First-principles data

Calculations on the neutral point defect Sn(Ag) in Pd9Ag2Sn (No. 123) (24-atom cell, from the pure elements) with r²SCAN+SOC (remark: doubtful: it includes the strain energy of another functional's geometry) yield an E_form of -1.78 eV.